Calculated properties

According to r2SCAN+rVV10, a Pb_Sn center in ZnGa2SnN4 [Pmm2] (1 in 4) (remark: doubtful: it includes the strain energy of another functional's geometry) has a substitution energy of 1.97 eV.
According to HSE06, the (001) facet of Rb2CrCl4 [I4/mmm] (7.9 Å film) has a largest spin moment on one atom of 3.635 μB.
At the HSE06 level, Ba2Lu2CuAgS6 [Amm2] (remark: doubtful: it includes the strain energy of another functional's geometry) shows an energy of mixing from BaLuCuS3 and BaLuAgS3 in the Cmcm structure of 1.138 meV/atom.
At the PBEsol+SOC level, the (010) facet of BaCaFeN2 [C2/m] (4.9 Å film) (remark: not the ground state) shows a net magnetic moment of 0.40 μB per atom.
According to MACE-MPA-0 (machine-learned potential), Sc4ZrTaCo6 [I4/mmm] has a shear modulus (Hill average) of 59.61 GPa, a Young's modulus (Hill average) of 154.9 GPa, a highest zone-centre vibration of the computed cell of 254.9 cm⁻¹, an energy of mixing from Sc2ZrCo3 and Sc2TaCo3 in the P4/mmm structure of 5.138 meV/atom, a Poisson's ratio (Hill average) of 0.299 and a longitudinal speed of sound in a polycrystal of 5.339 km/s.
At the r2SCAN+SOC level, Fr2RbNbTe4 [I-42m] shows a hole mass (harmonic mean over directions) of 1.109 m_e.
At the r2SCAN+D3(BJ)-ATM level, a neutral Hf_Al center in Hf3AlN2 [P6_3/mmc] (48-atom cell, from the pure elements) shows a formation energy of 0.53 eV.
At the HSE06 level, Zr4IrRhCo2 [Amm2] shows a volume of 17.2 Å³ per atom.
At the HSE06 level, the (11-20) surface of TiTaZnC [R3m] (9.2 Å film) shows a computed band gap of 0.00 eV.
According to LDA, a Sn_Bi center in NiPtBi2O8 [P2/m] (1 in 4) has a density of states within about 0.4 eV of the Fermi level of 0.424 states/eV per atom, a spin polarisation near the Fermi level of -7.11 %, a net spin moment of the cell of 2.768 μB and a largest spin moment on one atom of 0.956 μB.
According to r2SCAN, the (10-10) facet of NiAuIn2 [P-3m1] (7.2 Å film) has a mean distance to the nearest neighbour of 2.579 Å, a distance between the film's outermost nuclei of 5.638 Å and a shortest distance between two atoms of 2.570 Å.
According to r2SCAN, the (10-10) surface of YAgAl [P-62m] (6.2 Å film) has a surface energy of 1.38 J/m².
According to PBEsol, a S_Cl center in SmBi2O4Cl [P4/mmm] (1 in 4) has a substitution energy of 1.99 eV.
At the TASK level, a neutral C_B center in RbBC4N4 [I4_1/a] (40-atom cell) shows a computed widest gap near the Fermi level of 5.295 eV and a computed gap between filled and empty levels of 0.831 eV.
According to HSE06, a neutral Va_Ir center in VWIr2 [P4/mmm] (32-atom cell) has a density of states within about 0.4 eV of the Fermi level of 0.554 states/eV per atom.
At the r2SCAN level, the (100) facet of InGaNSb [Pmn2_1] (7.6 Å film) shows an ionization potential of 5.09 eV.
At the r2SCAN+SOC level, In substituting for Au in Ca2Pd3AuSi4 [P-4m2] (1 in 4) shows a density of states within about 0.4 eV of the Fermi level of 0.420 states/eV per atom.
At the HSE06 level, a neutral Va_Ge center in SrRh6Ge3Si [P-6m2] (33-atom cell) shows a density of states within about 0.4 eV of the Fermi level of 0.381 states/eV per atom.
At the HSE06 level, a neutral Cu_i center in Ba2TiSnO6 [Amm2] (30-atom cell, from the pure elements) (remark: doubtful: it includes the strain energy of another functional's geometry) shows a formation energy of 5.07 eV.
At the HSE06 level, the (100) surface of Au5Ag2Cu [I4/mmm] (8.0 Å film) shows a computed band gap of 0.00 eV.
According to r2SCAN, a neutral Zn vacancy (9-fold site) in Zn13Al2 [R-3m] (30-atom cell, Zn-rich) (remark: doubtful: the cells may differ in a second way, such as a distortion that only some of them made, so their differences needn't come from the stated change) has a formation energy of 0.50 eV.
At the HSE06 level, a Pb_Si center in LaRh6Si3Sb [P-6m2] (1 in 9) shows a substitution energy of 2.07 eV.
According to WC, a neutral Li vacancy (11-fold site) in hexagonal Li3Sb [P63/mmc] (under +2.4% of biaxial strain in the (0001) plane, 24-atom cell, Sb-rich) (remark: doubtful: it includes the strain energy of another functional's geometry) has a formation energy of 0.85 eV.
According to r2SCAN+D4, a neutral Se vacancy (next to 1 Mg and 3 Zn) in Mg2Zn4S3Se3 [Cm] (48-atom cell, from the pure elements) (remark: doubtful: it includes the strain energy of another functional's geometry) has a formation energy of 4.12 eV.